Computed values

r2SCAN+rVV10 gives dichlorobis(cyclopentadienyl)hafnium adsorbed on a full inhibitor layer of bis(dimethylamino)dimethylsilane (bound by SiMe2(NMe2)2 → SiC6H17N2* + ½ H2; 1.9 per nm²), less one molecule per cell, on bare Ru(0001) (1.57 nm² cell) a d_min(Cl_molecule–Ru_surface) of 2.53 angstrom, a height of the precursor's Hf relative to the undisturbed layer's topmost non-H atom of -0.1 angstrom and a sum of the Bader net atomic charges over the adsorbed molecule of -0.11 e.